DFT results

When trigonal Fe₂N₃ in P3̄m1 is calculated with PET-OMat-S (machine-learned potential), the lowest optical phonon at the zone centre (negative if imaginary) is 162.9 cm⁻¹.
We ran PBEsol on orthorhombic ordered Hg₀.₂₅Zn₀.₇₅S₀.₅Se₀.₅ in Pmm2 and found that its lowest optical phonon at the zone centre (negative if imaginary) is 28.65 cm⁻¹.
When rhombohedral ordered Sc₀.₅In₀.₅N in R3̄m (+2% biaxial strain in the (0001) plane) is calculated with PBEsol, the lowest optical phonon at the zone centre (negative if imaginary) is 126.1 cm⁻¹.
When trigonal ordered In₀.₅Ga₀.₅P in P3m1 (-4.5% biaxial strain in the (0001) plane, other dimensions held) is calculated with GFN1-xTB (tight binding), the lowest optical phonon at the zone centre (negative if imaginary) is 25.37 cm⁻¹.
When rhombohedral SnTiN₂ in R3̄m is calculated with MACE-MPA-0 (machine-learned potential), the lowest optical phonon at the zone centre (negative if imaginary) is -231.9 cm⁻¹.
When orthorhombic Fe₂CoPtNi₄ in Pmmm is calculated with EAM (force field), the lowest optical phonon at the zone centre (negative if imaginary) is 109.5 cm⁻¹.
We ran PET-OMat-S (machine-learned potential) on B20 cobalt monosilicide (on the lattice of CoGe) and found that its lowest optical phonon at the zone centre (negative if imaginary) is 114.2 cm⁻¹.
When rhombohedral CaHgF₂I₂ in R3̄m is calculated with PET-MAD-S 1.6+D3(BJ) (machine-learned potential), the lowest optical phonon at the zone centre (negative if imaginary) is -32.13 cm⁻¹.
When HfZrSi4 in F222 is calculated with PET-OMat-S (machine-learned potential), the lowest optical phonon at the zone centre (negative if imaginary) is 128.7 cm⁻¹.
We ran SevenNet-0+D3(BJ) (machine-learned potential) on cubic calcium fluoride and found that its lowest optical phonon at the zone centre (negative if imaginary) is 215.0 cm⁻¹.
We ran PET-OMat-S (machine-learned potential) on orthorhombic GeNbCSn in Pmm2 (remark: doubtful: it relaxed to a cell whose proportions differ from the given one's by over 8%) and found that its lowest optical phonon at the zone centre (negative if imaginary) is 40.83 cm⁻¹.
We ran PET-OMat-S (machine-learned potential) on a sheet of H2ZnO2 (+1% biaxial strain in its plane) and found that its lowest optical phonon at the zone centre (negative if imaginary) is 205.9 cm⁻¹.
We ran PBE on tetragonal TiSiC₂ in P4̄m2 and found that its lowest optical phonon at the zone centre (negative if imaginary) is 264.0 cm⁻¹.
We ran PBE on a sheet of BiSc3Se2Te4 and found that its lowest optical phonon at the zone centre (negative if imaginary) is 38.10 cm⁻¹.
When trigonal ordered CdS₀.₇₅Te₀.₂₅ in P3m1 (-3.6% biaxial strain in the (0001) plane) is calculated with PBEsol, the lowest optical phonon at the zone centre (negative if imaginary) is 20.91 cm⁻¹.
We ran r²SCAN on orthorhombic Al₃P₂As in Imm2 and found that its lowest optical phonon at the zone centre (negative if imaginary) is 119.5 cm⁻¹.
We ran PET-OMat-S (machine-learned potential) on rhombohedral B₄NPAs₂ in R3m and found that its lowest optical phonon at the zone centre (negative if imaginary) is 109.4 cm⁻¹.
We ran r²SCAN on beta-Sn3N4 in P63/m and found that its lowest optical phonon at the zone centre (negative if imaginary) is 61.94 cm⁻¹.
We ran r²SCAN on hexagonal ZrMoN₂ in P6̄m2 and found that its lowest optical phonon at the zone centre (negative if imaginary) is 97.15 cm⁻¹.
We ran MACE-MPA-0 (machine-learned potential) on orthorhombic BiAs₃Se₂Te₄ in Imm2 and found that its lowest optical phonon at the zone centre (negative if imaginary) is -53.48 cm⁻¹.
We ran GFN1-xTB (tight binding) on 1T-PtS2 in P-3m1 (-2.4% biaxial strain in the (0001) plane) and found that its lowest optical phonon at the zone centre (negative if imaginary) is -312.6 cm⁻¹.
We ran GFN1-xTB (tight binding) on monoclinic ordered MoS₀.₇₅SeTe₀.₂₅ in Pm (remark: doubtful: it relaxed to a cell whose proportions differ from the given one's by over 8%) and found that its lowest optical phonon at the zone centre (negative if imaginary) is 27.15 cm⁻¹.
When Ba3La2S6 in I4/mmm is calculated with PET-OMAD-S (machine-learned potential), the lowest optical phonon at the zone centre (negative if imaginary) is -69.14 cm⁻¹.
When TaVC2 in R-3m is calculated with PET-OMat-S (machine-learned potential), the lowest optical phonon at the zone centre (negative if imaginary) is 126.1 cm⁻¹.